In7Pd3 (space group Im-3m) | HSE06 | density of states within about 0.4 eV of the Fermi level: 0.211 states/eV per atom
WPtAu (space group P4/nmm), (101) surface, 8.1 Å film | optB88-vdW | theoretical band gap: 0.00 eV
GaCuBr4 (space group C2) | PBEsol | median energy of the optical transitions: 7.106 eV
HfTi2GeO8 (space group Immm), F substituting for O (next to 1 Hf and 2 Ti), 1 in 32 | r2SCAN | substitution energy: -0.45 eV